PET-OMat-S (machine-learned potential) predicts that ScRuGa5 (space group P4/mmm) has a lowest optical phonon frequency at Γ (imaginary shown as negative) of 84.80 cm^-1.
RPA@r2SCAN predicts that tetragonal ZrRh₂Li (space group P4/mmm, no. 123) has an enthalpy of formation of -0.57 eV atom⁻¹.
DFT (PBEsol) gives rhombohedral Mg₃MnSe₂Te₂ (space group R3m, no. 160) (remark: not the ground state) a net spin moment of 0.62 μB per atom.
sX-LDA gives monoclinic Si₂GeSn (space group Cm, no. 8) a calculated energy gap of 0.00 eV.